Simulation summary

HF-modified Si(100) (6.8 HF nm⁻² added to the bare p(2×2) buckled-dimer surface), recoil ejection of SiF3 from the surface, entire SiF3 fragment knocked perpendicularly away from the surface, initially held by 1 Si–Si bond with its Si atom 1.17 Å lower than the highest atom, lateral cell area 1.18 nm², 0 K by r²SCAN => length of its Si-Si bond to the surface (before the kick) 2.31 Å, mean Si-F bond length within the group (before the kick) 1.59 Å, net Bader charge on the group before the kick -0.37 e
(100) face of Si0.5Ge0.5, 2×1 reconstructed and covered with one hydrogen per dimer atom, after gaining 1.6 HCl units per square nanometer, recoil ejection of SiH2 from the surface, kick along the outward normal to the group SiH2 as a whole, which has 1 Si-Si and 1 Si-Ge bonds to the surface and whose Si lies 1.87 Å below the highest atom, 1.22 nm² cell at 0 K by r²SCAN => length of its Si-Si bond to the surface (before the kick) 2.34 Å, pre-recoil Si–Ge bond distance between the kicked species and the surface 2.38 Å, mean Si-H bond length within the group (before the kick) 1.48 Å, net Bader charge on the group before the kick 0.13 e